Computed values

Hg2Cd2S3Te [R3m] by HISS (remark: doubtful: the gap is so narrow that the bands may be inverted) => hole mass (harmonic mean over directions) 0.152 m_e